Calculated properties

DFT (LDA) run on TiFe4Au (space group #216) finished: density of states within about 0.4 eV of the Fermi level = 1.074 states/eV per atom, spin polarisation near the Fermi level = -12.06 %, largest spin moment on one atom = 1.658 μB
WC run on delta-Pd2Al3 finished: density of states within about 0.4 eV of the Fermi level = 0.238 states/eV per atom
DFT-PBEsol run on tetragonal perovskite SrRuO3 (space group #140), P substitutional on Ru, 1 in 8 finished: density of states within about 0.4 eV of the Fermi level = 0.531 states/eV per atom, spin polarisation near the Fermi level = -12.07 %, net spin moment of the cell = 8.146 μB, largest spin moment on one atom = 1.054 μB
HISS run on Hf4MoPd (space group #123), Ta substitutional on Hf (next to 9 Hf, 1 Mo and 4 Pd), 1 in 16 finished: density of states within about 0.4 eV of the Fermi level = 0.914 states/eV per atom
DFT (LDA) run on SrCuMnTe3 (space group #11) finished: density of states within about 0.4 eV of the Fermi level = 0.456 states/eV per atom, spin polarisation near the Fermi level = 62.66 %, largest spin moment on one atom = 3.781 μB
rSCAN run on MgZrAuAg (space group F-43m), neutral Zr vacancy, 32-atom cell finished: density of states within about 0.4 eV of the Fermi level = 0.537 states/eV per atom
hybrid DFT (HSE06) run on ZrTi2Fe3 (space group #123), Cu substitutional on Fe (next to 6 Fe, 4 Ti and 4 Zr), 1 in 12 finished: density of states within about 0.4 eV of the Fermi level = 0.253 states/eV per atom
rVV10 run on Ta2Mo2S3Se5 (space group P3m1) finished: density of states within about 0.4 eV of the Fermi level = 0.401 states/eV per atom
DFT (r2SCAN) run on SrMg2ScAu4 (space group R-3m), neutral Sr vacancy, 32-atom cell finished: density of states within about 0.4 eV of the Fermi level = 0.534 states/eV per atom
DFT-PBEsol run on TaCo2Al (space group Fm-3m), Pd substituting for Co, 1 in 16 finished: density of states within about 0.4 eV of the Fermi level = 0.594 states/eV per atom, spin polarisation near the Fermi level = -6.37 %, net spin moment of the cell = 14.49 μB, largest spin moment on one atom = 1.021 μB
MS-PBEl run on SrPtAuIn (space group #160), neutral Pt monovacancy, 32-atom cell finished: density of states within about 0.4 eV of the Fermi level = 0.414 states/eV per atom
DFT (r2SCAN) run on Ba2MgGa7 (space group #115), La substitutional on Ba, 10% La finished: density of states within about 0.4 eV of the Fermi level = 0.267 states/eV per atom
hybrid DFT (HSE06) run on MgPt2 (space group #141), neutral Mg-on-Pt antisite defect (next to 4 Mg and 8 Pt), 24-atom cell finished: density of states within about 0.4 eV of the Fermi level = 0.307 states/eV per atom
r2SCAN+SOC run on Ba3Mg2In7 (space group #12), neutral In monovacancy (6-fold site), 36-atom cell finished: density of states within about 0.4 eV of the Fermi level = 0.445 states/eV per atom
DFT-PBEsol run on Zr3Co8In (space group #156) finished: density of states within about 0.4 eV of the Fermi level = 1.264 states/eV per atom, spin polarisation near the Fermi level = -23.58 %, shear modulus (Hill average) = 77.39 GPa, Young's modulus (Hill average) = 204.2 GPa, elastic constant C11 = 307.7 GPa, elastic constant C12 = 148.2 GPa
DFT (r2SCAN) run on D03 Fe3Al, Ga substitutional on Fe (next to 8 Fe), 8.33% Ga finished: density of states within about 0.4 eV of the Fermi level = 0.778 states/eV per atom, spin polarisation near the Fermi level = -55.62 %, net spin moment of the cell = 26.85 μB, largest spin moment on one atom = 2.703 μB